DFT results

[r²SCAN ΔSCF on r²SCAN+rVV10 geometries] unpassivated silicon (100) in the p(2×2) tilted-dimer structure, Si atom (bonded to 3 H and N) of intact adsorbed SiH3(NMe2), adsorbed at a surface density of 0.85 × 10¹⁴ per cm² (remark: its lab check passed, but had no case like this; at best metastable, as a reacted form is lower): BE(Si 2p3/2) relative to E_vac of the surface prior to adsorption (single-line experimental calibration) = 106.25 eV, Si 2p3/2 core-level shift with respect to the substrate line = 2.01 eV, Si 2p3/2 XPS shift due to initial-state effects, measured from the substrate's own peak = 0.95 eV, final-state contribution to the Si 2p3/2 core-level shift relative to the substrate peak = 1.06 eV
[r²SCAN ΔSCF on r²SCAN+rVV10 geometries] amorphous SiO₂ with a surface Si-CH₃ density of 4.1 nm⁻² (remark: its lab check passed, but had no case like this; one small patch, and a learned potential made the glass): Si 2p3/2 core ionization energy at an interior site around 5 Å deep (from the vacuum level, calibrated to one experimental peak) = 108.09 eV, O 1s core ionization energy at an interior site around 5 Å deep (from the vacuum level, calibrated to one experimental peak) = 537.34 eV